Simulation summary

At the RPBE on r2SCAN geometries level, Be_N in ZrN (zirconium mononitride) (space group Fm-3m) (remark: not checked against measurements) shows a heat of solution of beryllium (references: bulk Be, N₂) of 4.07 eV.

At the PBEsol on HSE06 geometries level, a vanadium dopant on a La site in A-type lanthana (charge +1, spin 1/2, about Cs symmetry, nucleus: V with 4 O at 1.77 to 1.86 Å, part of the defect and with the most spin) (remark: transition-metal guests' couplings missed their lab check; the orbital term is left out, and may be large) shows an A_iso(⁵¹V) of -95.3 MHz and a dipolar ⁵¹V hyperfine coupling T (A∥ = a_iso + 2T) of -95.6 MHz.

At the LAK on r2SCAN geometries level, 4H-SiC (P63mc) with Mg on 6.25% of the Si sites (3.0×10²¹ cm⁻³) (periodic array of neutral dopants, site beside 4 C (quasi-cubic), at the undoped r2SCAN lattice, site symmetry 3m, no spin-orbit coupling) (remark: not checked against measurements; another form is close in energy, and other methods may prefer it; the valence band edge is ill-defined) shows a calculated first moment of the lowest minority-spin in-gap impurity band above the VBM of 0.71 eV, a calculated bottom of the lowest-lying minority-spin impurity band within the bandgap, relative to the VBM of 0.33 eV, a calculated top of the lowest impurity band in the minority-spin channel in the band gap, measured from the valence band maximum of 1.58 eV, an electron filling of the lowest-energy minority-spin impurity band in the bandgap of 1.0 %, a percentage of the lowest minority-spin impurity band in the gap residing on Mg of 9 % and a lowest minority-spin in-gap IB weight on Mg's neighbors of 62 %.

At the r2SCAN level, vacancy-mediated migration of Au in HfC (hafnium monocarbide) (space group Fm-3m) (on C's site, paired with a vacancy of C) shows a Bader charge on Au at the saddle point of -1.05 e, a local magnetic moment on Au in the transition state of 0 Bohr magnetons, a V_rel (saddle point) of 23.8 Å3, a d_min(Au-C) at the TS of 2.30 angstrom and a d_min(Au-Hf) at the TS of 2.55 angstrom.

At the harmonic transition-state theory on r2SCAN+rVV10//rev-vdW-DF2 level, the reaction MoCp(CO)2(NO)* → Mo(cyclo[CCHCHCHCH])(CO)2(NO)* + H* on Mo(110) precovered with 9.1 CO per nm² (1.75 nm² cell) (remark: the same calculation in rev-vdW-DF2 missed its lab check on clean surfaces' barriers; the barrier may be too high, as the path starts above the reactants' lowest state; the layer rearranges into a higher form than its reference, and a lower one may exist; any barrier to entering the layer is left out; may be too fast, as any rise to the separated fragments isn't counted) shows a log₁₀ of the reaction probability per gas-surface collision at 300 °C, without blocking by the layer of 0.0.

At the PBEsol level, single-layer α-In₂Se₃-structured AlInS₃ with atomic planes S/Al/S/In/S from the bottom up (the polar form is the one with its fourfold metal below, in a form that is polar, but stacked as AbBaC, on its own relaxed lattice) (remark: not checked against measurements) shows an energy relative to the polar phase of -5.74 meV per 5-atom cell.

According to r2SCAN, an O atom (bonded to 2 Ga and 1 Zn; 3.60 Å from the defect) at interstitial H (charge +1; as a hydroxyl; nearest metals Zn at 2.5 Å, Ga at 2.5 Å, Zn at 2.5 Å, Zn at 2.6 Å and Ga at 2.8 Å) in amorphous Ga-Zn-O with Ga:Zn = 1:1 (remark: not checked against measurements; a learned potential made the glass; includes a lasting rearrangement of the glass; without the cell's charged background, about 0.2 eV higher per unit of positive charge; with the core hole its sign may differ) has an initial-state oxygen 1s core-electron binding energy minus its mean value in the film without defects of -0.48 eV and a defect-induced initial-state shift in the O 1s binding energy of the same atom of -0.01 eV.

At the PBEsol on HSE06 geometries level, Sc_Hf–Mg_Hf in monoclinic hafnia (space group P2₁/c) (charge 0, spin 1/2, about C1 symmetry, nucleus: Mg with 7 O at 2.00 to 2.44 Å, part of the defect, 2.44 Å from the atom with the most spin) (remark: the isotropic part lacks core polarization) shows an isotropic HFCC of magnesium-25 of 0.22 MHz and a ²⁵Mg axial hyperfine parameter b (A∥ = a + 2b) of -0.25 MHz.

At the HSE06 at r2SCAN's lattice level, Si_Zn–Ag_Zn in wurtzite zinc(II) oxide (space group P6₃mc) (charge +1, C1 symmetry, local vibrational mode: the 3rd highest of 5) (remark: its lab check passed, but had no case like this) shows a harmonic frequency ω of 833 cm⁻¹.

According to RPBE on r2SCAN geometries, Zn on Ti's site in Ti2CN (space group I41/amd) (an ordered alloy) (remark: not checked against measurements) has a Zn impurity formation energy, referenced to bulk Zn and bulk Ti of 4.59 eV.

According to DD-PBE0 on HSE06 geometries, Hᵢ–C_O in cubic indium(III) oxide (charge 0, spin 1/2, about C1 symmetry, nucleus: In with 5 O at 2.14 to 2.26 Å and 1 C at 2.20 Å, 2.2 Å from the atom with the most spin) (remark: this charge is never the stable one) has an indium-115 quadrupole coupling constant eQV_zz/h of -283 MHz and a spin-up minus spin-down electron count in the atom's Voronoi cell of 0.014 electrons.

At the DD-r2SCAN level, v_Ga–C_As in cubic gallium(III) arsenide (net spin 1 μB at charge -1 and 2 μB at charge -2, in a metastable form at charge -1) (remark: may be a broken-symmetry spin state; the pair isn't bound at some charges; such values missed their lab check) shows a vertical PL energy, conduction band electron captured by the defect at q = -1 of 0.80 eV and an E_abs for hole photoemission to the valence band from q = -1 (vertical) of 0.55 eV.